HCl on Mo(110) precovered with 0.5 ML O in threefold hollow sites, (2×1) cell, coverage 0.89 per nm², reacted: split into Cl (on Mo) and H (on Mo), 1 Cl-H bond opened
functional: vdW-DF2
remark: not checked against measurements; other products may be lower
reactive adsorption energy from the gas (negative if exothermic): -1.41 eV

CaTiO3 in the perovskite structure with 1 vacant Ti site and 2 vacant O sites for every 8 formula units, lowest arrangement found, stress-free, space group P1, pseudocubic axes a ≤ b ≤ c
functional: r2SCAN+rVV10
remark: not checked against measurements
lattice constant a: 3.789 Å
lattice constant b: 3.796 Å
lattice constant c: 3.843 Å
volume per formula unit: 55.28 Å³
mean bond angle at the anions that join octahedra: 154.3 degrees
largest deviation of a cell angle from 90°: 0.2 degrees

polar o-phase of HfO2 (Pca2₁), (001) film at -1% biaxial strain
functional: G0W0@r2SCAN on r2SCAN+rVV10 geometries
remark: not checked against measurements
computed band gap: 6.50 eV

the gas-phase reaction AlMe2Cl(py) → AlMe2Cl + pyridine, py: pyridine
functional: a collision-limit estimate on r2SCAN-D4//PBE0-D3(BJ)
remark: not checked against measurements
log10 of an upper bound on the high-pressure rate constant in s⁻¹ (200 °C): 4.6
log10 of an upper bound on the high-pressure rate constant in s⁻¹ (300 °C): 7.0
log10 of an upper bound on the high-pressure rate constant in s⁻¹ (400 °C): 8.7

dissociative ionization of gas-phase ZrF2(OH) by electron impact to give ZrF(OH)⁺ + F + 2e⁻
functional: B2GP-PLYP-D3(BJ)//ωB97X-D3(BJ)
remark: not checked against measurements
thermochemical threshold energy at 0 K: 13.62 eV

β-Si3N4 (#176), Si_i center, net spin 1 μB at charge -3 and 0 μB at charge -4, in a metastable form at charge -4
functional: r2SCAN meta-GGA
remark: an unsure charge correction; such barriers missed their lab check, and real ones can be far lower
classical capture barrier from the configuration-coordinate curves (electron capture at charge -3): 0.14 eV
Marcus capture barrier (electron capture at charge -3): 0.14 eV

Sr4Ti3O10 in the Ruddlesden-Popper structure, (001) film clamped to the lattice of SrMoO3, space group Aea2, the ideal Ruddlesden-Popper cell's axes a ≤ b
functional: DFT (PBEsol)
remark: the same calculation in r2SCAN+rVV10 missed its lab check; the cell is polar, so this may be a frozen ferroelectric's response; r2SCAN+rVV10 missed a lab check of how strain shifts anatase's soft mode
soft-mode frequency along a: 115 cm-1
soft-mode frequency along b: 115 cm-1
soft-mode frequency along c: 173 cm-1
soft-mode share of the ionic permittivity along a: 0.12
soft-mode share of the ionic permittivity along b: 0.12
soft-mode share of the ionic permittivity along c: 0.28

VF3 (#167)
functional: RPBE//rev-vdW-DF2
remark: open d shells are described poorly without a U; only collinear orders in a small cell were searched
net magnetic moment per formula unit: 2 μB
largest atomic moment: 1.85 μB